formula & system & method & remark & energy barrier [eV] & overall kinetic barrier (largest E_later − E_earlier over all pairs of states, counting desorption) [eV] \\
\hline
otherwise H-covered Si(110) & reaction AsH2* + H* → AsH* + H2(g) (elimination from an adsorbed fragment; the group's H leaves with the other site's H) at two bonded surface atoms (Si-AsH2 and Si-H), 1.25 nm² cell & rev-vdW-DF2//r2SCAN+rVV10 & not checked against measurements; a spin crossing wasn't calculated; its electronic state is in doubt & 1.90 & 2.01 \\